First-principles data

bixbyite indium oxide, Sn_{In}–Va_{O}, In site surrounded by 6 O atoms averaging 2.19 Å away, m_tot(q = +2) = 1 μB, m_tot(q = +1) = 0 μB | DFT-HSE06 (remark: one charge is never the lowest (negative U); the pair isn't bound at some charges; such energies were too low in their lab check) | vertical optical ionization energy, electron to the conduction band, initial charge state +1: 1.40 eV
corundum (alumina), Pt_{Al} center, total magnetic moment 2 μB for q = -1 and 1 μB for q = -2 | DFT-r2SCAN (remark: one charge is never the lowest (negative U); such energies were too low in their lab check) | vertical optical ionization energy, electron to the conduction band, initial charge state -2: 4.23 eV | vertical PL energy, valence band hole captured by the defect at q = -2: 2.92 eV | vertical absorption energy for exciting a valence band electron to the defect at charge -1: 7.11 eV